Calculated properties

crystal	symmetry	system	theory	remark	result
Cu5Si (pentacopper silicide)	Cm	-	DFT-LDA	-	density of states within about 0.4 eV of the Fermi level 0.296 states/eV per atom
PdNi4	-	(110)-oriented film, film thickness ~9 Å, {100}-oriented with respect to the parent cubic axes, Pt in place of the outermost Pd	HISS	doubtful: the run may have ended in a false, metastable or unconverged electronic or spin state	density of states within about 0.2 eV of the Fermi level 0.213 states/eV per atom; spin polarisation near the Fermi level 9.86 %; largest spin moment on one atom 1.000 μB
Zr3TiCo2Ni2Ge4	Pm	-	r2SCAN+rVV10	-	energy of formation -0.7 eV per atom
LaPdAuAg	R3m	neutral vacant gold site (VAu), 32-atom simulation cell	r2SCAN-L	-	density of states within about 0.4 eV of the Fermi level 0.427 states/eV per atom
Co4NiCu2	R-3m	(11-20) face, 6.2 Å slab	r2SCAN meta-GGA	-	net moment 1.1 μB per atom
InAlAsSb	P3m1	(11-20) surface, 8.6 Å film	HSE06 hybrid DFT	-	ionization potential 5.3 eV
K2TiSnO6	P4mm	-	r2SCAN meta-GGA	-	spin polarisation near the Fermi level -81.08 %; largest spin moment on one atom 0.515 μB
FeCo2	P-3m1	ruthenium substituting for iron (RuFe), sublattice concentration 1/12	HSE06 hybrid DFT	doubtful: the run may have ended in a false, metastable or unconverged electronic or spin state	density of states within about 0.4 eV of the Fermi level 0.229 states/eV per atom; spin polarisation near the Fermi level -0.16 %; net spin moment of the cell 83.31 μB
ordered ScP0.5As0.5	P4/mmm	neutral arsenic antisite on the phosphorus site (AsP), pure-element reservoirs, 32-atom supercell	DFT (PBEsol)	-	defect formation energy 0.2 eV
Ni3Cu2Al	P-3m1	(0001) face, 6.2 Å slab	r2SCAN+rVV10	doubtful	density of states within about 0.2 eV of the Fermi level 1.040 states/eV per atom
BeHg3Te4	I-42m	-	HSE06 hybrid DFT	-	energy of formation -0.3 eV per atom
TaNb7AsP7	P2	neutral arsenic antisite on the niobium site (AsNb) (site 3 of 5), pure-element reservoirs, 32-atom supercell	DFT (PBEsol)	-	defect formation energy 4.3 eV
ZrTi2Ni9	R-3m	(0001) face, 18.7 Å slab	r2SCAN meta-GGA	-	mean distance to the nearest neighbour 2.496 Å; distance between the film's outermost nuclei 16.69 Å; shortest distance between two atoms 2.435 Å
FeF2	Pbcn	(010) surface, 11.5 Å film	HSE06 hybrid DFT	not the ground state	largest spin moment on one atom 3.633 μB
CuPtSb	F-43m	-	PET-OMAD-S (machine-learned potential)	without LO-TO splitting	top optical phonon 176 cm⁻¹
Cu2ZnSiSe4 (copper zinc silicon selenide)	Pmn2_1	germanium substituting for zinc (GeZn), sublattice concentration 1/4	HSE06 hybrid DFT	-	substitution energy 2.0 eV
Co4Ni5	I4/mmm	(001) face, 6.9 Å slab	HISS	-	calculated band gap 0.0 eV
Ti3CuAl2	P2/m	Ni substituting for Cu, 1 in 4	r2SCAN meta-GGA	-	density of states within about 0.4 eV of the Fermi level 0.930 states/eV per atom
HfAuAl	P31m	neutral He interstitial, 27-atom cell, from the pure elements	DFT (PBEsol)	-	defect formation energy 2.6 eV
Ti6InBi	Amm2	neutral indium antisite on the titanium site (InTi) (site 4 of 4), 32-atom simulation cell	DFT (PBEsol)	-	density of states within about 0.4 eV of the Fermi level 1.188 states/eV per atom
MgGaAs	C2	(100) face, 11.1 Å slab	HSE12	-	ionization potential 4.6 eV
Sc3C2Sb	P6_3/mmc	hafnium substituting for scandium (HfSc) (3-fold site), sublattice concentration 1/18	HSEsol	doubtful: the cells may differ in a second way, such as a distortion that only some of them made, so their differences needn't come from the stated change	density of states within about 0.4 eV of the Fermi level 0.236 states/eV per atom
In3AlP3As	R3m	neutral P vacancy (site 5 of 6), 48-atom cell	r2SCAN+rVV10	doubtful: the moment doesn't fit the electron count, so bands are partly filled on this k-mesh	net spin moment of the cell 0.875 μB; largest spin moment on one atom 0.150 μB
RhPt5	P4/mmm	palladium substituting for platinum (PdPt) (site 3 of 3), sublattice concentration 1/45	r2SCAN+SOC	doubtful: it includes the strain energy of another functional's geometry	substitution energy 0.0 eV